Q: What does GGA-PBEsol give for Ga2Zn3IrTh3 in P-62m?
A: The line resistivity at 8 nm linewidth and 300 K (square cross-section) is 102.8 μΩ cm.

Q: What does r²SCAN give for Rb2TeBr4 in P4/mmm?
A: The ε∞ is 3.23.

Q: What does r2SCAN+rVV10 give for VKO2F2 in P21 (no spin)?
A: The E_form is -2.88 eV per atom.

Q: What does r²SCAN give for Pd2MgLi3Si2 in P-4m2?
A: The E_form is -0.53 eV per atom.